Crystal, Space group, Case, Theory, Remark, Result
SnPAsO6, P312, -, HSE, -, energy of formation -1.5 eV per atom
rubidium cadmium bismuth iodide RbCdBiI6, P312, at 4.5 GPa, r²SCAN, -, change in volume -19.63 %
BaAgN2, P4/mmm, -, r²SCAN, -, energy of formation 0.6 eV per atom
TaZnNi intermetallic, P6_3/mmc, -, DFT-LDA, -, density of states within about 0.2 eV of the Fermi level 0.542 states/eV per atom
francium potassium fluoride FrKF2, R-3m, -, r2SCAN+D3(BJ), without LO-TO splitting, top optical phonon 245 cm⁻¹
Zr2CuAl2 intermetallic, P4/mbm, -, GGA-PBEsol, without LO-TO splitting, top optical phonon 392 cm⁻¹
Pd4Ni intermetallic, I4/mmm, -1% uniaxial strain along [110], DFT-LDA, -, net moment 0.4 μB per atom
SrPt3Ga2 intermetallic, P6/mmm, -, PET-OMAD-S (machine-learned potential), without LO-TO splitting, top optical phonon 238 cm⁻¹
Ca2AlTaO6, Fm-3m, on the lattice of Sr2AlTaO6, HSE, -, computed smallest direct gap 5.130 eV
Zn4Sn3GeN8, P1, -, GGA-PBEsol, -, bulk modulus 154 GPa
TiIrRhPt intermetallic, Pmmm, +3% uniaxial strain along [100], GGA-PBEsol, without LO-TO splitting, top optical phonon 221 cm⁻¹
thallium cadmium rhodium bromide TlCdRhBr6, P312, -, HSE, -, computed band gap 2.7 eV
GaB2N2P, I-4m2, +2.4% biaxial strain in the (001) plane, HSE06@PBE, -, computed band gap 1.8 eV
LaRuGeN, P4/nmm, -, HSE, without LO-TO splitting, top optical phonon 652 cm⁻¹
Ba4SbI5, C2/m, -, PET-OMat-S (machine-learned potential), -, shear modulus (Hill average) 5.29 GPa; Young's modulus (Hill average) 13.23 GPa; Poisson's ratio (Hill average) 0.251; longitudinal speed of sound in a polycrystal 1.986 km/s; transverse speed of sound in a polycrystal 1.145 km/s; elastic Debye temperature 100.3 K
ordered Mg0.25Zn0.75Se0.5S0.25Te0.25, Pm, -, HSE, -, computed band gap 2.1 eV